First-principles data

crystal  space group  theory  lowest optical-branch frequency at the BZ center (negative for an imaginary mode) [cm^-1]
Fe₂BiLaO₆  R32  SevenNet-l3i5 (machine-learned potential)  -105.2